ωB97M-V//ωB97X-D3(BJ) predicts that the gas-phase dissociation GeMe2(OH)2 → GeMe(OH)2 + CH3 (remark: not checked against measurements) has a bond dissociation energy at 0 K of 3.42 eV.
B2GP-PLYP-D3(BJ)//ωB97X-D3(BJ) predicts that Cl atom loss from gaseous ZnFCl to form ZnF (remark: not checked against measurements) has a bond dissociation energy at 0 K of 4.29 eV.
B2GP-PLYP-D3(BJ)//ωB97X-D3(BJ) predicts that cleavage of the SiCl(NH$_{2}$)–NH$_{2}$ bond in gas-phase SiCl(NH$_{2}$)$_{2}$ (remark: not checked against measurements) has a bond dissociation energy at 0 K of 2.52 eV.
PBE0-D3(BJ)//ωB97X-D3(BJ) gives the gas-phase dissociation SbEtCl2 → SbCl2 + C2H5 (remark: not checked against measurements) a bond dissociation energy at 0 K of 2.33 eV.
r2SCAN-D4//ωB97X-D3(BJ) gives the gas-phase dissociation RhO(OH) → RhO + OH (remark: not checked against measurements) a bond dissociation energy at 0 K of 3.28 eV.
ωB97M-V//ωB97X-D3(BJ) gives the gas-phase dissociation Mo(CO)4(SMe2) → Mo(CO)3(SMe2) + CO (remark: not checked against measurements) a bond dissociation energy at 0 K of 1.54 eV.
B2GP-PLYP-D3(BJ)//ωB97X-D3(BJ) gives the gas-phase dissociation TiF4(SMe2) → TiF3(SMe2) + F (remark: not checked against measurements) a bond dissociation energy at 0 K of 5.42 eV.
PBE0-D3(BJ)//ωB97X-D3(BJ) predicts that the gas-phase dissociation W(CF3)F5 → W(CF3)F4 + F (remark: not checked against measurements) has a bond dissociation energy at 0 K of 4.33 eV.